[rSCAN] K2AuAs (space group Cmcm) (remark: doubtful: it includes the strain energy of another functional's geometry): formation energy from the elements = -0.60 eV per atom
[r2SCAN] HfAg2In (space group Fm-3m): formation energy from the elements = -0.05 eV per atom